Computed values

Crystal  System  Theory  Remark  Distance from the attacked Y to the leaving O [Å]  Distance from the attacked Y to the molecule's N [Å]  Distance from the molecule's N to the transferred H [Å]  Distance from the leaving O to the transferred H [Å]
amorphous-phase Y2O3  reaction Y-O + NH3 → Y-NH2 + H-O of one molecule with one Y-O bond, product, typical 2.44 Å bond, attacked Y [6 O], leaving O [4 Y, 100°, 106° and 142° to the bond]  r2SCAN+rVV10  a learned potential made the glass; other bonds change too; the attacked bond doesn't fully break  2.63  2.54  3.00  1.00